{"compound": "Ge dangling bond (backed by two Si and one Ge) with added OH near the interface of SiO2 on relaxed Si0.25Ge0.75(001)", "system": "0.9 Å deep in Si0.25Ge0.75, measured from interface 1", "method": "HSE06", "remark": "one site in one model; the site was built around H, so may be tight; a lower structure may be missing; not checked against measurements", "binding energy (positive if bound) relative to a free OH radical (charge 0 before and after) [eV]": 3.87, "binding energy (positive if bound) relative to a free OH radical (Fermi level at the VBM of Si0.25Ge0.75) [eV]": 3.87, "binding energy (positive if bound) relative to a free OH radical (Fermi level at mid-gap of Si0.25Ge0.75) [eV]": 3.68, "binding energy (positive if bound) relative to a free OH radical (Fermi level at the CBM of Si0.25Ge0.75) [eV]": 3.26}